[r2SCAN+rVV10] SnMgAg2S4 (P-42m, tetragonal): net moment = 0.00 μB/atom
[r²SCAN] Mn2HoSi2 (I4/mmm, tetragonal) (remark: 4f moments left out): net moment = 0.00 μB/atom; vs observed: saturation moment per atom = 1.33 μB (ThCr2Si2 type, powder, 4.2 K, at 20 kOe, Faraday method)
[PBE0] ZrO2 (P42/nmc): net moment = 0.00 μB/atom
[r2SCAN+rVV10] Nb3SiTe6 (Pnma) (remark: the magnetic order is undecided): net moment = 0.04 μB/atom
[r²SCAN] Ca2Si3 (Cmcm, orthorhombic): net moment = 0.00 μB/atom
[r²SCAN] Al4CoNd (Pmma, orthorhombic) (remark: 4f moments left out): net moment = 0.00 μB/atom
[r²SCAN] Ca (Im-3m, cubic): net moment = 0.00 μB/atom
[r2SCAN+U] TiNi2O4 (Fd-3m, cubic): net moment = 0.57 μB/atom
[r²SCAN] CuPt4CoFe2 (P4mm, tetragonal): net moment = 1.22 μB/atom
[r2SCAN+rVV10] In3ZnMg4 (P4/mmm, tetragonal): net moment = 0.00 μB/atom
[r²SCAN] Cs10Mo6N15 (R-3c): net moment = 0.00 μB/atom
[r²SCAN] V2MoMnB4 (Pmm2): net moment = 0.00 μB/atom
[r2SCAN+rVV10] TcAg2Cl6 (R-3, rhombohedral): net moment = 0.00 μB/atom
[r²SCAN] AlCoSc (Amm2, orthorhombic) (remark: the magnetic order is undecided): net moment = 0.00 μB/atom
[r2SCAN+rVV10] Ga4CdAs4S (R3m, rhombohedral): net moment = 0.00 μB/atom
[r²SCAN] BaZnSn3 (I4mm): net moment = 0.00 μB/atom